First-principles data

HSE06-D3(BJ)//r²SCAN+rVV10 predicts that the reaction [C6H6N]* + WCl5 → Cl* + [C6H6N]WCl4 at a full inhibitor layer of aniline (bound by aniline + OH* → C6H6N* + H2O; 4.5 per nm²) on amorphous Al2O3 with 7.2 OH per nm² (1.11 nm² cell) (remark: not checked against measurements; its electronic state is in doubt; one patch of a glass that a learned potential made; the slab has a lower form; the top may be a constrained point on the way into the layer) has an energy barrier with respect to the adsorbed state of 2.36 eV. ωB97M-V//ωB97X-D3(BJ) predicts that gaseous AlMe(PH3) (name: methyl(phosphine)aluminium) has a cation relaxation energy (E_relaxed − E_neutral geometry) of -0.45 eV.